α-gallium mononitride, nearest-neighbor Fe_Ga–In_Ga pair, M_tot = 4 μ_B at q = +1, M_tot = 5 μ_B at q = 0; HSE06 (remark: such values missed their lab check); ħω_eff, charge state q = +1, along the +1/0 configuration coordinate 39 meV; reorganization energy in charge state 0, from the optimized geometry of charge state +1 0.44 eV; S (q = 0, from the q = +1 geometry) 7.8; ħω_eff, charge state q = 0, along the +1/0 configuration coordinate 48 meV; spectral width of the emission at T = 0 K (e⁻ capture, initial q = +1) 0.42 eV
InGaZnO4 (indium gallium zinc oxide) (#10), nearest-neighbor Zn_Ga–V_Ga pair, cation-ordered cell, M = 3 μB at charge +1, M = 2 μB at charge 0, metastable structure in charge state +1; HISS (remark: the same atoms are lower as another defect; such values missed their lab check); ħω_eff, charge state q = +1, along the +1/0 configuration coordinate 21 meV; reorganization energy in charge state 0, from the optimized geometry of charge state +1 1.52 eV; S (q = 0, from the q = +1 geometry) 48; ħω_eff, charge state q = 0, along the +1/0 configuration coordinate 29 meV; spectral width of the emission at T = 0 K (e⁻ capture, initial q = +1) 0.51 eV